First-principles data

When magnesium rhodium silicide (MgRh3Si7) [R-3c, rhombohedral] is calculated with DFT-r2SCAN, the formation energy is -0.48 eV per atom.
When Ta5Nb2Ni6 [R-3m] is calculated with DFT-r2SCAN, the formation energy is -0.26 eV per atom.
When K2FeCr2O8·2H2O [P-1, triclinic] is calculated with r2SCAN+U, the formation energy is -1.66 eV per atom.
We ran r2SCAN+rVV10 on C20H24N2O6 [P-1] and found that its formation energy is -0.20 eV per atom.
When CoNi2O4 spinel [Fd-3m, cubic] is calculated with r2SCAN+U, the formation energy is -1.13 eV per atom.
We ran r2SCAN+rVV10 on rubidium potassium gallium arsenide (RbK2GaAs2) [Ibam, orthorhombic] and found that its formation energy is -0.57 eV per atom.
We ran r2SCAN+rVV10 on ZnY6Te3S2 [C2/m, monoclinic] and found that its formation energy is -1.63 eV per atom.
We ran DFT-r2SCAN on magnesium zinc aluminum oxide (Mg14ZnAlO16) [Pmmm, orthorhombic] and found that its formation energy is -2.81 eV per atom.
When C18H18N2 [P-1] is calculated with r2SCAN+rVV10, the formation energy is 0.08 eV per atom.
We ran DFT-r2SCAN on Sc4Pd2Pt [R-3m] and found that its formation energy is -0.88 eV per atom.
We ran DFT-r2SCAN on Nb2MnNi9 intermetallic [P4/mmm, tetragonal] and found that its formation energy is -0.22 eV per atom.
When hafnium vanadium arsenide (Hf6VAs2) [P-62m, hexagonal] is calculated with DFT-r2SCAN, the formation energy is -0.56 eV per atom.
When barium zinc antimonide (Ba2ZnSb2) [Ibam, orthorhombic] is calculated with r2SCAN+rVV10, the formation energy is -1.07 eV per atom.
We ran r2SCAN+rVV10 on FrNaCl2 [P4/nmm] and found that its formation energy is -2.17 eV per atom.
When Ca2Au2In3Al intermetallic [Cm, monoclinic] is calculated with DFT-r2SCAN, the formation energy is -0.63 eV per atom.
When CaBaGeSe4 [P2_1/m, monoclinic] is calculated with r2SCAN+rVV10, the formation energy is -1.51 eV per atom.
When KAl3Si3O12H2 [Cc, monoclinic] is calculated with DFT-r2SCAN, the formation energy is -2.83 eV per atom. Experimentally, KAl3Si3O12H2 (C2/c) has a formation enthalpy of -5976.7 kJ/mol (298.15 K).
We ran r2SCAN+U on NiMoO4·H2O [C2/c, monoclinic] and found that its formation energy is -1.52 eV per atom.
When C8H3NOS2 [P21/c] is calculated with r2SCAN+rVV10, the formation energy is 0.02 eV per atom.
We ran DFT-r2SCAN on La3Zn2Ga3 [Cmcm] and found that its formation energy is -0.62 eV per atom.
We ran r2SCAN+rVV10 on rubidium uranium plutonium sulfide (Rb3U2PuS6) [C2/m, monoclinic] and found that its formation energy is -1.83 eV per atom.
We ran r2SCAN+rVV10 on Cs2LiAsBr6 [Fm-3m] and found that its formation energy is -1.40 eV per atom.
We ran r2SCAN+U on VNaRb2OF5 [I4mm, tetragonal] and found that its formation energy is -3.06 eV per atom.
We ran r2SCAN+rVV10 on TbErI6 [C2] and found that its formation energy is -1.61 eV per atom.
We ran r2SCAN+rVV10 on Cs2HgI2Br2 [P21/m] and found that its formation energy is -1.33 eV per atom.
When lanthanum platinum phosphide (La2Pt4P3) [I-4m2, tetragonal] is calculated with DFT-r2SCAN, the formation energy is -1.27 eV per atom.
When Hf3Fe8Ga intermetallic [R3m, rhombohedral] is calculated with DFT-r2SCAN, the formation energy is -0.20 eV per atom.
We ran r2SCAN+U on NiRhAsO6 [P-31c] and found that its formation energy is -1.13 eV per atom.
We ran DFT-r2SCAN on Y2Ni4Al3 intermetallic [Cmce, orthorhombic] and found that its formation energy is -0.56 eV per atom.
When silver chromium protactinium oxide (AgCr2PaO8) [I-4m2, tetragonal] is calculated with DFT-r2SCAN, the formation energy is -2.22 eV per atom.
We ran DFT-r2SCAN on yttrium copper selenide (Y2CuSe4) [P2_1/m, monoclinic] and found that its formation energy is -1.54 eV per atom.
We ran DFT-r2SCAN on silver zinc fluoride (AgZnF6) [P-31c, trigonal] and found that its formation energy is -1.56 eV per atom.